{"formula": "ordered Sn0.5Ge0.5O2", "sg": "P2/c, monoclinic", "case": "neutral point defect V_Sn, 24-atom cell, from the pure elements", "xc": "SevenNet-0 (machine-learned potential)", "formation enthalpy [eV]": 10.6}
{"formula": "AgCu3O2", "sg": "Cmce", "case": "(110) surface, 4.4 Å film", "xc": "GGA-PBEsol", "remark": "doubtful: the cells may differ in a second way, such as a distortion that only some of them made, so their differences needn't come from the stated change", "E_vac − E_VBM [eV]": 5.1}
{"formula": "Zr4C3N", "sg": "Pm-3m", "xc": "r2SCAN+rVV10", "density of states within about 0.4 eV of the Fermi energy [states/eV per atom]": 0.197}
{"formula": "TiTaSi2", "sg": "Immm", "case": "(100) surface, 7.1 Å film", "xc": "WC", "remark": "doubtful: it includes the strain energy of another functional's geometry", "surface energy σ [J/m^2]": 2.2}
{"formula": "laurionite-type HPbOBr (100)", "case": "7.3 Å film", "xc": "HSE06@PBE", "theoretical band gap Eg [eV]": 3.9}
{"formula": "Cs6Cu2SO", "sg": "P-3m1, trigonal", "xc": "PBE+D3(BJ)", "frequency of the highest optical mode at Γ in the computed cell [1/cm]": 266.2}
{"formula": "inverse Heusler Mn2RuSi (110)", "case": "4.1 Å film", "xc": "GGA-PBE", "density of states within about 0.2 eV of the Fermi energy [states/eV per atom]": 0.699, "near-EF spin polarization [%]": -22.50, "maximum spin magnetic moment on a single atom [μ_B]": 3.803}
{"formula": "InGaN2", "sg": "R-3m", "case": "(11-20) surface, 4.7 Å film", "xc": "optB88-vdW", "remark": "doubtful: it includes the strain energy of another functional's geometry", "surface energy σ [J/m^2]": 1.7}